Computed values

Compound & Case & Method & Remark & Thermodynamic threshold (T = 0 K) [eV] \\
\hline
SiHFBr⁻ formation by electron attachment to gas-phase SiHFBrI with loss of a neutral iodine atom & - & r2SCAN-D4//ωB97X-D3(BJ) & not checked against measurements & 1.12 \\
reaction InCl$_{3}$(NH$_{3}$)(g) + e⁻ → InCl$_{3}$(g) + NH$_{3}$⁺(g) + 2e⁻ & - & B2GP-PLYP-D3(BJ)//ωB97X-D3(BJ) & not checked against measurements & 11.30 \\
electron-induced heterolysis Sb(CF$_{3}$)Cl$_{2}$ → SbCl$_{2}$⁺ + CF$_{3}$⁻ in the gas phase & - & r2SCAN-D4//ωB97X-D3(BJ) & not checked against measurements & 8.93 \\
reaction SiFBrI(g) + e⁻ → SiFBr⁺(g) + I⁻(g) + e⁻ & - & B2GP-PLYP-D3(BJ)//ωB97X-D3(BJ) & not checked against measurements & 8.21 \\
CF$_{3}$⁻ + AlH$_{2}$ fragmentation channel in DEA to gaseous AlH$_{2}$(CF$_{3}$) & - & CCSD(T)//ωB97X-D3(BJ) & not checked against measurements & 1.66 \\
gas-phase dissociative electron attachment e⁻ + PhNO2 → C6H4NO2⁻ (SMILES O=[N+]([O-])c1[c]cccc1) + H & parent molecule: nitrobenzene & B2GP-PLYP-D3(BJ)//ωB97X-D3(BJ) & not checked against measurements & 2.86 \\
dissociative ionization of gas-phase CF$_{2}$ClI by electron impact to give CF$_{2}$I⁺ + Cl + 2e⁻ & - & PBE0-D3(BJ)//ωB97X-D3(BJ) & - & 11.44 \\
gas-phase dissociative ionization e⁻ + CH2NH2 → CH2=NH + H⁺ + 2 e⁻ & parent molecule: aminomethyl radical & ωB97M-V//ωB97X-D3(BJ) & not checked against measurements & 15.07 \\
the gas-phase dissociative electron attachment e⁻ + OsO3 → OsO2 + O⁻ & - & B2GP-PLYP-D3(BJ)//ωB97X-D3(BJ) & not checked against measurements & 5.02 \\
the gas-phase dissociative ionization e⁻ + B(SiH3)3 → B(SiH3)2⁺ + SiH3 + 2 e⁻ & - & CCSD(T)//ωB97X-D3(BJ) & not checked against measurements & 10.69 \\
gas-phase dissociative ionization e⁻ + MoMe2 → MoMe + CH3⁺ + 2 e⁻ & - & CCSD(T)//ωB97X-D3(BJ) & not checked against measurements & 12.11 \\
gas-phase dissociative ionization e⁻ + GaH3(NCMe) → GaH3⁺ (as loosely held pieces) + MeCN + 2 e⁻ & NCMe: acetonitrile & r2SCAN-D4//ωB97X-D3(BJ) & not checked against measurements & 10.80 \\
the gas-phase ion-pair formation e⁻ + Ta(NEt)I3 → TaI3⁻ + NEt⁺ (rearranged) + e⁻ & - & B2GP-PLYP-D3(BJ)//ωB97X-D3(BJ) & not checked against measurements; the double hybrid and the other functionals disagree & 11.84 \\
dissociative ionization of gaseous MoOCl(NH$_{2}$) to MoOCl⁺ + NH$_{2}$ + 2e⁻ by electron impact & - & ωB97M-V//ωB97X-D3(BJ) & not checked against measurements; a ground state's spin is unsure & 11.99 \\
gas-phase dissociative electron attachment e⁻ + GeMeI2 → GeMeI + I⁻ & - & B2GP-PLYP-D3(BJ)//ωB97X-D3(BJ) & not checked against measurements & -1.38 \\
the gas-phase dissociative electron attachment e⁻ + AlCl(NMe2) → AlCl⁻ + NMe2 & - & CCSD(T)//ωB97X-D3(BJ) & not checked against measurements & 1.79 \\
gas-phase dissociative ionization e⁻ + MgCl(SMe) → Mg(SMe)⁺ + Cl + 2 e⁻ & - & CCSD(T)//ωB97X-D3(BJ) & not checked against measurements & 11.83 \\
the gas-phase dissociative electron attachment e⁻ + BCl3(NHMe2) → BCl3⁻ + HNMe2 & - & ωB97M-V//ωB97X-D3(BJ) & not checked against measurements & 0.96 \\
the gas-phase dissociative ionization e⁻ + C6H5I → Ph⁺ + I + 2 e⁻ & parent molecule: iodobenzene & ωB97M-V//ωB97X-D3(BJ) & - & 10.90 \\
the gas-phase dissociative electron attachment e⁻ + SiBrI2 → SiBrI⁻ + I & - & B2GP-PLYP-D3(BJ)//ωB97X-D3(BJ) & not checked against measurements & -0.02 \\
gas-phase dissociative ionization e⁻ + Bi(OtBu)3 → Bi(OtBu)2 + OtBu⁺ (rearranged) + 2 e⁻ & - & ωB97M-V//ωB97X-D3(BJ) & not checked against measurements & 8.66 \\
the gas-phase dissociative electron attachment e⁻ + InHFCl → InHF + Cl⁻ & - & r2SCAN-D4//ωB97X-D3(BJ) & not checked against measurements & 0.27 \\
gas-phase dissociative ionization e⁻ + allyl → CH2CHCH + H⁺ + 2 e⁻ & parent molecule: allyl radical & PBE0-D3(BJ)//ωB97X-D3(BJ) & not checked against measurements & 18.17 \\
dissociative ionization of gaseous Zr(CF$_{3}$)Cl$_{3}$ to ZrCl$_{3}$⁺ + CF$_{3}$ + 2e⁻ by electron impact & - & r2SCAN-D4//ωB97X-D3(BJ) & not checked against measurements & 10.43 \\